DFT results

F(ads) on RuAl(110), Al/Ru-terminated; RPBE//rev-vdW-DF2 (remark: the same calculation in rev-vdW-DF2 missed its lab check on binding energies); ΔG_ads (harmonic approximation, 200 °C, 10 Pa): -3.20 eV; ΔG_ads (harmonic approximation, 300 °C, 10 Pa): -3.00 eV; ΔG_ads (harmonic approximation, 400 °C, 10 Pa): -2.80 eV
B interstitial in a-TaC, initially placed in the largest voids and relaxed, averaged over sites; RPBE on r2SCAN geometries (remark: not checked against measurements; a learned potential made the glass; the glass settled further at some sites); solution energy relative to bulk B: 0.19 eV
amorphous In-Ga-Zn oxide (In:Ga:Zn = 4:2:3), In atom (with a share of the trapped electrons; neighbours O at 2.09, 2.16 and 2.17 Å; nearest metal In at 2.82 Å; 1.73 Å from the defect) at an O vacancy holding one H (charge -1; as H on metal; the missing O was bonded to 2 In and 2 Zn; nearest metals In at 1.7 Å, In at 2.1 Å, Zn at 2.3 Å, Zn at 2.3 Å and In at 3.2 Å); LAK on r2SCAN geometries (remark: such values missed their lab check, which had only other elements; a learned potential made the glass; metals trap two of the electrons, and in HSE06 such forms are almost never as stable as charge +1); ¹¹⁵In C_Q: -236 MHz; asymmetry parameter of the nuclear quadrupole interaction: 0.32
hexagonal lanthanum oxide in P3̄m1, No. 164, vacancy-H pair (v_O–Hᵢ), charge -3, spin 1, on the O site with 4 La at a mean 2.39 Å, about C3v symmetry, nucleus: La with 7 O at 2.37 to 2.79 Å, 3.87 Å from the atom with the most spin, mean of 3 alike; DD-PBE0 on HSE06 geometries (remark: hardly checked against measurements for such a metal; not fully relaxed; the orbital term is left out, and may be large; the isotropic part lacks core polarization); ¹³⁹La isotropic hyperfine coupling constant: -0.10 MHz; ¹³⁹La dipolar hyperfine term A_dip (A∥ = A_iso + 2A_dip): 1.55 MHz
pre-reactive complex for the oxidative addition reaction RhH(CO)₃ + N₂H₄ → RhH(NH₂)₂(CO)₃ in the gas phase, spin singlet; ωB97M-V//ωB97X-D3(BJ) (remark: not checked against measurements); relative enthalpy at 298 K (vs. separated reactants): -46.3 kJ/mol
*MoCl₄ → *MoCl₃ + *Cl on NH*-precovered Mo(110), 10.7 NH* nm⁻², 1.12 nm² of surface per periodic cell; rev-vdW-DF2; ZPVE correction to the forward barrier height: -0.01 eV
α-cristobalite SiO₂(101) slab with 4.9 single Si–OH groups per square nanometer of surface, reaction Zn-O-H* + Zr(NMe2)4 → Zn-O-Zr(NMe2)3* + HNMe2 (next cycle's ligand exchange; following O-H* + ZnMe2 → O-ZnMe* + CH4 and then O-ZnMe* + H2O → O-Zn(OH)* + CH4; the grafted Zn is bonded to one O and one OH of the surface), calculated in a cell of 1.63 square nanometers; r2SCAN+rVV10 (remark: charges from the smooth valence density); net Bader charge of the reacting O at the TS: -1.32 e; net Bader charge of the reacting H at the TS: 0.58 e; net Bader charge of the reacting Zr at the TS: 2.40 e; net Bader charge of the reacting N at the TS: -1.29 e
the reaction CH3CH2CCHCCHCH* → CHCHCCHC* + C2H5* on Co/Si-terminated CoSi2(110); optB88-vdW//rev-vdW-DF2 (remark: not checked against measurements); reaction energy at infinite separation of the adsorbed species: 0.59 eV
the reaction Al(CH3)2Cl* → Al(CH3)Cl* + CH3* on Al-terminated Al3Ta(110) precovered with 17.2 Al per nm², 1.4 nm² cell; RPBE//rev-vdW-DF2 (remark: the clean surface was searched harder than the layer; the clean surface's value is doubtful); ΔE_TS relative to the clean surface (gas-phase reference for both): 0.48 eV
ZnTe:N (F-43m, N_N = 2.8×10²⁰ cm⁻³, 1.56% of Te sites), ordered doping with neutral centers, lattice parameters constrained to undoped r2SCAN+rVV10 values, excluding spin-orbit coupling; LAK on r2SCAN geometries (remark: not checked against measurements); ratio of free-hole concentration to dopant concentration: 1
anatase TiO₂ with 4 Ti replaced by Sb and 1 Ti vacancy per 16 f.u., most favorable arrangement found, P1 symmetry, no external stress; r2SCAN+rVV10 (remark: not checked against measurements); effective coordination number (ECN) of antimony: 5.9; maximum displacement of antimony atoms from their ideal sites: 0.08 Å; maximum displacement of oxygen atoms from their ideal sites: 0.39 Å
an extra N atom in amorphous Ru37Ta37N26, in one cell, at the most stable site, with nearby atoms Ta 1.97, Ta 2.02, Ta 2.04, Ru 2.24, Ru 2.27 Å away; r2SCAN (remark: a learned potential made the glass); lowest of the three normal-mode frequencies of nitrogen in a rigid host: 334 cm⁻¹; N vibrational frequency (host atoms fixed, middle of three modes): 594 cm⁻¹; frequency of the highest of three localized N vibrations with the host held fixed: 750 cm⁻¹